Computed values

1. Y₄GeS₃ (I4/mmm, No. 139): r2SCAN meta-GGA colour CIELAB (L*) 60, colour CIELAB (a*) -5, colour CIELAB (b*) 0.00, colour CIELAB (C*) 5
2. SrGa4Sn2 (C2/c): r2SCAN meta-GGA colour CIELAB (L*) 86, colour CIELAB (a*) 1, colour CIELAB (b*) 1, colour CIELAB (C*) 1